Ba₃SrMg₂Si₄O₁₄ (Cm) / HSE06 hybrid DFT / electronic permittivity: 2.72 / refractive index: 1.65 / birefringence: 0.026 / reflectance below the gap: 0.060 / electronic polarisability: 31.0 Å³ per formula unit
Cu₃TaTe₂S₂ (Cmm2) / HSE06 hybrid DFT / electronic permittivity: 6.51 / refractive index: 2.55 / birefringence: 0.181 / reflectance below the gap: 0.191 / electronic polarisability: 29.1 Å³ per formula unit